DFT results

r2SCAN run on Cu4Cd2Si2TeSe7 in Cm, no. 8 finished: volume = 23 Å³ per atom
PBEsol run on In2PBi in I-42d, no. 122 finished: volume = 31 Å³ per atom
PBEsol run on Nb2TaMo3W3 in Cm, no. 8 finished: volume = 16 Å³ per atom
r2SCAN run on LaAuCuPt in Cmc21, no. 36 finished: volume = 20 Å³ per atom
SevenNet-l3i5 (machine-learned potential) run on Zr2Pd2Cu2GaIn in P-4m2, no. 115 finished: volume = 17 Å³ per atom
PBEsol run on ZrIr2Co in C2/m, no. 12 finished: volume = 14 Å³ per atom
PET-OMat-S (machine-learned potential) run on Cs2Zn2STe2 in C2/m finished: volume = 35 Å³ per atom
mBEEF run on LaHO2 in P21/m finished: volume = 13 Å³ per atom
PBEsol run on Li2RaSnSe4 in I-42m, no. 121 finished: volume = 27 Å³ per atom
r2SCAN run on SrNiGe3 in I4mm, no. 107 finished: volume = 19 Å³ per atom
PBEsol run on ScHfBi in P4/nmm, no. 129 finished: volume = 23 Å³ per atom
MACE-MPA-0 (machine-learned potential) run on MgBeZn2Te4 in P3m1 finished: volume = 29 Å³ per atom
HSE06 run on Al2Si2O7 in C2/m finished: volume = 10 Å³ per atom
r2SCAN run on Y4Ga2O in I4/mmm finished: volume = 23 Å³ per atom
r2SCAN run on ThZr2O6 in C2/m finished: volume = 15 Å³ per atom
PBEsol run on RuPdO4 in Cmmm finished: volume = 11 Å³ per atom
r2SCAN+SOC run on La2PdCuGe2 in P-6m2, no. 187 finished: volume = 23 Å³ per atom
PET-OMat-S (machine-learned potential) run on monoclinic NiCo2Se4 in C2/m, no. 12 finished: volume = 16 Å³ per atom
r2SCAN run on CaLa2Te3 in P-3m1 finished: volume = 34 Å³ per atom
PET-OMAD-S (machine-learned potential) run on MoRuGe4 in P21/m, no. 11 finished: volume = 15 Å³ per atom
r2SCAN run on CoPt5Ni6 in Immm, no. 71 finished: volume = 13 Å³ per atom
SevenNet-l3i5 (machine-learned potential) run on Nb6SeS in Pm-3, no. 200 finished: volume = 17 Å³ per atom
PBEsol run on half-Heusler TiIrAs in F-43m, no. 216 finished: volume = 17 Å³ per atom
MACE-MPA-0 (machine-learned potential) run on IrAsTe in P213, no. 198 finished: volume = 20 Å³ per atom